Simulation summary

r2SCAN+rVV10 predicts that the RuO4–graphene adsorption complex (freestanding sheet) (coverage 0.77 per nm², intact) has a shortest non-bonded adsorbate Ru to surface C distance of 3.55 Å and a largest Δd(Ru-O) on adsorption of 0.013 Å.